DFT results

Crystal; Space group; Method; Electronic density of states near the Fermi level (within about 0.2 eV) [states/eV per atom]
PbSr2Ge2; Cmmm, No. 65; v2-sregTM; 0.391